Q: What does LAK on r2SCAN geometries give for an In atom (neighbours O at 2.06, 2.10, 2.15 and 2.16 Å; nearest metal Zn at 2.91 Å; 1.86 Å from the defect) at an O vacancy holding one H (charge 0; as H on metal; the missing O was bonded to 1 In and 2 Zn; nearest metals Zn at 1.8 Å, In at 1.9 Å, Zn at 2.1 Å, Zn at 2.5 Å and Zn at 3.2 Å) in low-density amorphous InGaZnO4 (5.24 g/cm³) (remark: a learned potential made the glass; this form is never the stable one in HSE06)?
A: The N_s↑ − N_s↓ in the atom's PAW sphere is 0.032 electrons, the n_p↑ − n_p↓ within the atomic PAW sphere is 0.039 electrons and the d component of the site-projected spin magnetisation (PAW sphere) is 0.018 electrons.

Q: What does LAK on r2SCAN geometries give for an H atom (neighbours Ga at 1.78 Å (which has 5 O); nearest O at 2.40 and 2.46 Å) with the most spin in its sphere at interstitial H (charge 0; as H on metal; nearest metals Ga at 1.8 Å, Ga at 2.5 Å, Zn at 2.7 Å, Zn at 3.1 Å and Zn at 3.3 Å) in amorphous phase of In-Ga-Zn-O with 1:3:6 cation stoichiometry (remark: a learned potential made the glass; this form is never the stable one in HSE06)?
A: The N_s↑ − N_s↓ in the atom's PAW sphere is 0.229 electrons.

Task: estimate the LAK on r2SCAN geometries result for an In atom (neighbours O at 2.10, 2.14, 2.16 and 2.17 Å; nearest metal Ga at 2.98 Å; 1.85 Å from the defect) at an O vacancy (charge +1; the missing O was bonded to 1 In and 2 Ga; nearest metals Ga at 1.7 Å, In at 1.8 Å, Ga at 2.8 Å, Zn at 3.3 Å and Ga at 3.4 Å) in amorphous phase of In-Ga-Zn-O with 1:2:1 cation stoichiometry (remark: a learned potential made the glass; this form is never the stable one in HSE06).
Answer: N_s↑ − N_s↓ in the atom's PAW sphere 0.078 electrons, n_p↑ − n_p↓ within the atomic PAW sphere 0.064 electrons and d component of the site-projected spin magnetisation (PAW sphere) 0.006 electrons

Q: What does LAK on r2SCAN geometries give for an In atom (neighbours O at 2.02, 2.02, 2.07 and 2.09 Å; nearest metal Ga at 3.37 Å; 5.76 Å from the defect) at interstitial H (charge 0; as a hydroxyl; nearest metals Ga at 2.1 Å, Ga at 2.4 Å, In at 2.7 Å, Ga at 2.7 Å and Ga at 3.3 Å) in non-crystalline In-Ga oxide of metal composition In:Ga = 1:5 (remark: a learned potential made the glass; this form is never the stable one in HSE06)?
A: The N_s↑ − N_s↓ in the atom's PAW sphere is 0.001 electrons, the n_p↑ − n_p↓ within the atomic PAW sphere is 0.000 electrons and the d component of the site-projected spin magnetisation (PAW sphere) is 0.000 electrons.

Task: estimate the DFT (r2SCAN) result for an O atom (neighbours Ga at 1.83 Å (which has 4 O), Ga at 1.92 Å (3 O), Ga at 1.92 Å (5 O); 3.17 Å from the defect) at an O vacancy (charge +1; the missing O was bonded to 2 Ga; nearest metals Ga at 1.9 Å, Ga at 2.9 Å, Ga at 3.1 Å, Ga at 3.4 Å and Ga at 3.5 Å) in non-crystalline Ga2O3 (remark: a learned potential made the glass; this form is never the stable one in HSE06).
Answer: N_s↑ − N_s↓ in the atom's PAW sphere 0.009 electrons and n_p↑ − n_p↓ within the atomic PAW sphere 0.058 electrons

Task: estimate the LAK on r2SCAN geometries result for an O atom (neighbours Zn at 2.00 Å (which has 4 O), In at 2.12 Å (5 O), In at 2.16 Å (4 O), Zn at 2.49 Å (5 O); 2.7 Å from the defect) at an O vacancy (charge +1; the missing O was bonded to 3 In and 1 Zn; nearest metals Zn at 1.7 Å, In at 2.1 Å, In at 2.4 Å, In at 2.7 Å and In at 3.4 Å) in amorphous phase of In-Ga-Zn-O with 3:1:2 cation stoichiometry (remark: a learned potential made the glass; it may ionize in a larger cell; this form is never the stable one in HSE06).
Answer: N_s↑ − N_s↓ in the atom's PAW sphere 0.007 electrons and n_p↑ − n_p↓ within the atomic PAW sphere 0.088 electrons

Q: What does DFT (r2SCAN) give for a Ga atom (neighbours O at 1.80, 1.84 and 1.85 Å; nearest metal Zn at 2.76 Å; 1.69 Å from the defect) with the most spin in its sphere at an O vacancy (charge +1; the missing O was bonded to 1 In, 1 Ga and 2 Zn; nearest metals Ga at 1.7 Å, Zn at 2.3 Å, In at 2.4 Å, Zn at 2.5 Å and Zn at 3.3 Å) in amorphous phase of In-Ga-Zn-O with 4:1:1 cation stoichiometry (remark: a learned potential made the glass; it may ionize in a larger cell; this form is never the stable one in HSE06)?
A: The N_s↑ − N_s↓ in the atom's PAW sphere is 0.068 electrons, the n_p↑ − n_p↓ within the atomic PAW sphere is 0.081 electrons and the d component of the site-projected spin magnetisation (PAW sphere) is 0.011 electrons.

Q: What does HSE06 on r2SCAN geometries give for a Ga atom (neighbours O at 1.86, 1.86, 1.89 and 1.99 Å; nearest metal Ga at 3.05 Å; 3.23 Å from the defect) at an O vacancy (charge +1; the missing O was bonded to 3 Ga; nearest metals Ga at 1.6 Å, Ga at 1.9 Å, Ga at 2.1 Å, Zn at 3.2 Å and Ga at 3.2 Å) in amorphous Ga-Zn oxide (Ga:Zn = 2:1) (remark: a learned potential made the glass; this form is never the stable one in HSE06)?
A: The N_s↑ − N_s↓ in the atom's PAW sphere is 0.003 electrons, the n_p↑ − n_p↓ within the atomic PAW sphere is 0.003 electrons and the d component of the site-projected spin magnetisation (PAW sphere) is 0.001 electrons.

Q: What does DFT (r2SCAN) give for an H atom (neighbours Ga at 1.63 Å (which has 4 O), Ga at 2.00 Å (5 O); nearest O at 2.41 and 2.53 Å) at an O vacancy holding one H (charge 0; as H on metal; the missing O was bonded to 2 In and 2 Ga; nearest metals In at 1.7 Å, Zn at 1.8 Å, Ga at 2.2 Å, Ga at 3.2 Å and Ga at 3.6 Å) in amorphous phase of In-Ga-Zn-O with 2:3:1 cation stoichiometry (remark: a learned potential made the glass; it may ionize in a larger cell; this form is never the stable one in HSE06)?
A: The N_s↑ − N_s↓ in the atom's PAW sphere is 0.008 electrons.

Q: What does LAK on r2SCAN geometries give for an In atom (neighbours O at 2.13, 2.16, 2.16, 2.20, 2.24 and 2.25 Å; nearest metal Ga at 2.90 Å; 2.87 Å from the defect) at interstitial H (charge 0; as H on metal; nearest metals Zn at 1.7 Å, In at 2.7 Å, In at 2.9 Å, Zn at 2.9 Å and In at 3.5 Å) in amorphous phase of In-Ga-Zn-O with 5:1:3 cation stoichiometry (remark: a learned potential made the glass; the structure isn't a minimum in HSE06; this form is never the stable one in HSE06)?
A: The N_s↑ − N_s↓ in the atom's PAW sphere is -0.002 electrons, the n_p↑ − n_p↓ within the atomic PAW sphere is -0.003 electrons and the d component of the site-projected spin magnetisation (PAW sphere) is -0.001 electrons.

Task: estimate the DFT (r2SCAN) result for a Zn atom (neighbours O at 1.91, 1.95, 1.99 and 2.02 Å; nearest metal Zn at 2.91 Å; 2.35 Å from the defect) at interstitial H (charge 0; as H on metal; nearest metals Zn at 1.7 Å, In at 2.2 Å, Zn at 2.3 Å, Zn at 2.7 Å and In at 3.2 Å) in non-crystalline In-Zn oxide of metal composition In:Zn = 1:2 (remark: a learned potential made the glass; the structure isn't a minimum in HSE06; this form is never the stable one in HSE06).
Answer: N_s↑ − N_s↓ in the atom's PAW sphere -0.002 electrons, n_p↑ − n_p↓ within the atomic PAW sphere -0.003 electrons and d component of the site-projected spin magnetisation (PAW sphere) 0.013 electrons

Q: What does LAK on r2SCAN geometries give for an In atom (neighbours O at 2.06, 2.09, 2.16, 2.22 and 2.28 Å; nearest metal Zn at 3.01 Å; 4.7 Å from the defect) at an O vacancy (charge +1; the missing O was bonded to 2 Ga and 1 Zn; nearest metals Ga at 1.9 Å, Zn at 2.0 Å, Ga at 2.2 Å, Ga at 3.7 Å and Zn at 3.9 Å) in amorphous In-Ga-Zn oxide (In:Ga:Zn = 1:3:2) (remark: a learned potential made the glass; this form is never the stable one in HSE06)?
A: The N_s↑ − N_s↓ in the atom's PAW sphere is 0.001 electrons, the n_p↑ − n_p↓ within the atomic PAW sphere is 0.001 electrons and the d component of the site-projected spin magnetisation (PAW sphere) is 0.001 electrons.

Task: estimate the HSE06 on r2SCAN geometries result for a Ga atom (neighbours O at 1.85, 1.90 and 1.92 Å; H at 1.57 Å; nearest metal Ga at 2.94 Å; 1.57 Å from the defect) at an O vacancy holding one H (charge 0; as H on metal; the missing O was bonded to 1 Ga and 3 Zn; nearest metals Ga at 1.9 Å, Zn at 2.4 Å, Zn at 2.6 Å, Ga at 2.8 Å and Zn at 2.9 Å) in non-crystalline Ga-Zn oxide of metal composition Ga:Zn = 1:1 (remark: a learned potential made the glass; this form is never the stable one in HSE06).
Answer: N_s↑ − N_s↓ in the atom's PAW sphere 0.003 electrons, n_p↑ − n_p↓ within the atomic PAW sphere 0.005 electrons and d component of the site-projected spin magnetisation (PAW sphere) 0.000 electrons

Task: estimate the DFT (r2SCAN) result for an H atom (neighbours Zn at 1.78 Å (which has 4 O), Zn at 1.81 Å (3 O), Zn at 1.98 Å (4 O); nearest O at 2.46 and 2.54 Å) at interstitial H (charge 0; as H on metal; nearest metals Zn at 1.8 Å, Zn at 1.8 Å, Zn at 2.0 Å, Zn at 2.6 Å and Ga at 2.8 Å) in non-crystalline Ga-Zn oxide of metal composition Ga:Zn = 1:2 (remark: a learned potential made the glass; the structure isn't a minimum in HSE06; this form is never the stable one in HSE06).
Answer: N_s↑ − N_s↓ in the atom's PAW sphere 0.146 electrons

Task: estimate the DFT (r2SCAN) result for an In atom (neighbours O at 2.07, 2.09, 2.16, 2.21 and 2.34 Å; nearest metal Zn at 3.21 Å; 2.28 Å from the defect) at an O vacancy (charge +1; the missing O was bonded to 2 In and 2 Zn; nearest metals In at 1.8 Å, In at 2.3 Å, Zn at 2.5 Å, Zn at 2.9 Å and Zn at 2.9 Å) in non-crystalline In-Zn oxide of metal composition In:Zn = 1:3 (remark: a learned potential made the glass; it may ionize in a larger cell; this form is never the stable one in HSE06).
Answer: N_s↑ − N_s↓ in the atom's PAW sphere 0.015 electrons, n_p↑ − n_p↓ within the atomic PAW sphere 0.007 electrons and d component of the site-projected spin magnetisation (PAW sphere) 0.003 electrons

Task: estimate the DFT (r2SCAN) result for an In atom (neighbours O at 2.13, 2.14, 2.14, 2.15, 2.21 and 2.42 Å; nearest metal Ga at 2.93 Å; 4.98 Å from the defect) at an O vacancy (charge +1; the missing O was bonded to 1 In and 2 Ga; nearest metals Ga at 1.7 Å, In at 1.9 Å, Ga at 2.5 Å, Ga at 3.3 Å and In at 3.4 Å) in non-crystalline In-Ga oxide of metal composition In:Ga = 1:1 (remark: a learned potential made the glass; this form is never the stable one in HSE06).
Answer: N_s↑ − N_s↓ in the atom's PAW sphere 0.002 electrons, n_p↑ − n_p↓ within the atomic PAW sphere 0.001 electrons and d component of the site-projected spin magnetisation (PAW sphere) 0.001 electrons